First-principles data

* surface reaction CHCHCHCHCH_ads → CHCHCHCHC_ads + H_ads on single-crystal Co(0001): harmonic transition-state theory on RPBE//rev-vdW-DF2 log10 of the forward rate constant in s⁻¹ (200 °C) 10.0, log10 of the forward rate constant in s⁻¹ (300 °C) 10.6, log10 of the forward rate constant in s⁻¹ (400 °C) 11.0, log10 of the backward rate constant in s⁻¹ (300 °C, per site at unit coverages) 8.5
* reaction Ti(C6H6)* → Ti* + C6H6* on Al-terminated γ-TiAl(110): harmonic transition-state theory on r2SCAN+rVV10//rev-vdW-DF2 (remark: the same calculation in rev-vdW-DF2 missed its lab check on barriers; the energy of spin polarization is rev-vdW-DF2's; may be too high, as its change with spin is borrowed; the slab's lower magnetic state isn't used) log10 of the forward rate constant in s⁻¹ (200 °C) -14.1, log10 of the forward rate constant in s⁻¹ (300 °C) -9.1, log10 of the forward rate constant in s⁻¹ (400 °C) -5.7, log10 of the backward rate constant in s⁻¹ (300 °C, per site at unit coverages) 8.4